Simulation summary

Within DFT-PBEsol, cadmium(II) telluride (P6_422, hexagonal) (uniaxial strain ∥ [0001]: +1%) is found to have a ΔE vs. the undeformed cell of 0.389 meV per atom and a uniaxial stress (tension positive) of 0.438 GPa.
Ag2MgHgAs2S6 (P1, triclinic) (uniaxial [100] strain of +1.5%, laterally clamped) was studied in DFT (r2SCAN), where its ΔE vs. the undeformed cell equals 1.086 meV per atom and its uniaxial stress (tension positive) equals 1.113 GPa.
Within non-SCC DFTB (tight binding), silicon(IV) oxide (Fddd, orthorhombic) (uniaxial strain ∥ [001]: +1.2%) is found to have a ΔE vs. the undeformed cell of 0.573 meV per atom and a uniaxial stress (tension positive) of 1.201 GPa.
Ti3Nb2N5 (Immm, orthorhombic) ((001)-plane biaxial strain: +2%, cell clamped out of plane) was studied in DFT-PBEsol (remark: doubtful), where its ΔE vs. the undeformed cell equals 16.68 meV per atom.
NaBaZrBiO6 (P4/nmm) (-1.5% uniaxial strain along [110]) was studied in MACE-MPA-0 (machine-learned potential), where its ΔE vs. the undeformed cell equals 2.750 meV per atom and its uniaxial stress (tension positive) equals -3.944 GPa.
ordered Si2.5Ge0.5N4 (Pm, monoclinic) (uniaxial strain ∥ [010]: -2.4%) was studied in DFT-PBEsol, where its ΔE vs. the undeformed cell equals 9.624 meV per atom and its uniaxial stress (tension positive) equals -11.95 GPa.
In4GaP3As2 (R3m, rhombohedral) ((0001)-plane biaxial strain: +2.4%, cell clamped out of plane) was studied in DFT-PBEsol, where its ΔE vs. the undeformed cell equals 12.57 meV per atom and its mean in-plane normal stress in the tension-positive convention equals 3.210 GPa.
Zr2Ti2CrN5 (Immm, orthorhombic) (uniaxial strain ∥ [100]: +4.5%) was studied in PET-OMat-S (machine-learned potential), where its ΔE vs. the undeformed cell equals 21.71 meV per atom and its uniaxial stress (tension positive) equals 14.52 GPa.
Within MACE-MPA-0 (machine-learned potential), Au10SnBi (C2) (-1.6% uniaxial strain along [100]) is found to have a ΔE vs. the undeformed cell of 0.504 meV per atom and a uniaxial stress (tension positive) of -0.533 GPa.
PdNi2 (Immm, orthorhombic) (uniaxial [001] strain of +1.5%, laterally clamped) was studied in MACE-MPA-0 (machine-learned potential), where its ΔE vs. the undeformed cell equals 2.242 meV per atom and its uniaxial stress (tension positive) equals 3.708 GPa.
Within DFT-PBE, NaGeNO (Pca2_1, orthorhombic) (sheared by +4.5% between the [001] and [010] axes) is found to have a ΔE vs. the undeformed cell of 3.459 meV per atom and a shear stress component of 1.808 GPa.
Within PET-OMat-S (machine-learned potential), ZrTi3Si3Ge (Pm, monoclinic) ((001)-plane biaxial strain: -4.5%, cell clamped out of plane) is found to have a ΔE vs. the undeformed cell of 75.74 meV per atom and a mean in-plane normal stress in the tension-positive convention of -18.63 GPa.